Simulation summary

| crystal | space group | system | functional | remark | result |
|---|---|---|---|---|---|
| Pd₂Ti | I4/mmm | uniaxially strained by -1.5% along [100] | hybrid DFT (HSE06) | - | density of states within about 0.2 eV of the Fermi level 0.408 states/eV per atom; mean Fermi velocity 4.910 10⁵ m/s |
| Ga₂Rh | Fm3̄m | - | DFT (LDA) | - | formation energy -0.41 eV/atom |
| NiAg₉Ta₂ | P4/mmm | - | PBEsol+DMFT | - | largest lasting moment of a d shell in the paramagnet 0.629 μB; largest instantaneous moment of a d shell 1.008 μB; mass enhancement of the quasiparticles 1.119 |
| Ti7Mo | P4/mmm | - | r²SCAN+SOC | - | volume 17.0 Å³/atom |
| WMoNbSSe₅ | Cm | - | DFT (LDA) | - | density of states within about 0.2 eV of the Fermi level 0.369 states/eV per atom |
| Al₅Mn₂Mo | I4/mmm | - | DFT (LDA) | - | density of states within about 0.2 eV of the Fermi level 0.637 states/eV per atom; spin polarisation near the Fermi level -4.90 %; largest spin moment on one atom 2.119 μB |
| NiPtFe₂N | P4/mmm | under 10 GPa | SevenNet-0 (machine-learned potential) | - | elastic constant C44 58.57 GPa; Poisson's ratio (Hill average) 0.335; longitudinal speed of sound in a polycrystal 4.845 km/s; transverse speed of sound in a polycrystal 2.413 km/s; elastic Debye temperature 365.6 K |
| ordered Hg₀.₅Zn₀.₅Se | Pmc2₁ | - | DFT (LDA) | doubtful: it includes the strain energy of another functional's geometry | formation energy -0.39 eV/atom |